cubic iridium triarsenide (space group Im-3), Co-on-Ir substitution, 1 in 8 by r²SCAN → calculated HOMO-LUMO gap 0.097 eV
HgZn3Se3Te (space group P3m1), Bi substituting for Te, 1 in 4 by vdW-DF2 (remark: doubtful: the moment doesn't fit the electron count, so bands are partly filled on this k-mesh) → calculated HOMO-LUMO gap 0.000 eV
Li8N2Te (space group I41md), P substituting for Te, 1 in 4 by DD-r²SCANH → calculated HOMO-LUMO gap 0.000 eV
L12 Pd3Sn (space group Pm-3m), Ag substituting for Pd, 1 in 24 by GGA-PBEsol → calculated HOMO-LUMO gap 0.000 eV
AcFI<sub>2</sub>, Te-on-I substitution in a sheet, 1 in 18 by TASK (remark: doubtful: the cell's symmetry or starting geometry may have kept it from a lower structure) → calculated HOMO-LUMO gap 0.000 eV
monoclinic Si<sub>6</sub>Ge<sub>5</sub>Sn (space group Pm), neutral vacant Ge site (site 2 of 5), 24-atom cell by HSE → calculated HOMO-LUMO gap 0.000 eV
trigonal Zr<sub>2</sub>TiVS<sub>8</sub> (space group P-3m1), Se-on-S substitution (site 1 of 4), 1 in 24 by HSE06+D3(BJ) → calculated HOMO-LUMO gap 0.000 eV, cell spin magnetic moment 3 μ_B, largest local magnetic moment (spin contribution) 1.512 μ_B
monoclinic AgCd<sub>3</sub>PS<sub>6</sub> (space group Cc), neutral Cd self-interstitial, 44-atom cell by GGA-PBEsol → calculated HOMO-LUMO gap 0.391 eV